Calculated properties

bare WC(0001), ending in W, ordered monolayer of the phosphonic acid C18H39O3P (R-PO(OH)2 → RPO3H* + ½ H2, R = octadecyl), packing density 4.55 molecules/nm², 1 per supercell / r2SCAN+rVV10 on rev-vdW-DF2 geometries (remark: not checked against measurements) / ΔE_rxn per molecule (vs uncoated surface + gas, negative if favourable) -4.49 eV / Φ_bare 5.15 eV
low-density amorphous InGaZnO4 (4.75 g/cm³), In atom (neighbours O at 2.08, 2.09, 2.10, 2.20 and 2.27 Å; nearest metal Zn at 3.04 Å; 4.8 Å from the defect) at an O vacancy holding one H (charge 0; as H on metal; the missing O was bonded to 2 In and 1 Ga; nearest metals Ga at 1.8 Å, In at 2.3 Å, Zn at 2.9 Å, In at 3.0 Å and Ga at 3.1 Å) / DFT-r2SCAN (remark: not checked against measurements; a learned potential made the glass; this method's Ga and In couplings were 30 to 70% too small in two measured radicals; the isotropic part lacks core polarization; this form is never the stable one in HSE06) / a_iso(¹¹⁵In) 201 MHz / smallest-magnitude principal value of the ¹¹⁵In hyperfine tensor 197 MHz / intermediate-magnitude principal value of the ¹¹⁵In hyperfine tensor 198 MHz / ¹¹⁵In hyperfine coupling tensor principal component (largest in magnitude) 208 MHz
β-Si3N4(0001) covered with NH2 (6.0 nm⁻²) and NH (6.0 nm⁻²), band of the wag of NH2 bonded to two Si (one mode per cell) at the reacting site after the step N-H* + MoF6 → N-MoF5* + HF, 1.5 nm² per periodic cell / DFT-PBEsol (remark: not checked against measurements; other bonds also changed, which the equation doesn't show; the product may have lower forms) / integrated IR absorption intensity per cell, polarised along the surface normal 11 km/mol
amorphous In2O3 (a-In2O3), O atom (bonded to 4 In; 3.35 Å from the defect) at interstitial H (charge -1; as a hydroxyl; nearest metals In at 2.5 Å, In at 2.6 Å, In at 2.8 Å, In at 2.8 Å and In at 3.0 Å) / HSE06 on r2SCAN geometries (remark: such values missed their lab check; a learned potential made the glass; it may ionize in a larger cell; metals trap two of the electrons, and in HSE06 such forms are almost never as stable as charge +1; includes a lasting rearrangement of the glass) / ¹⁷O QCC (C_Q) -2.84 MHz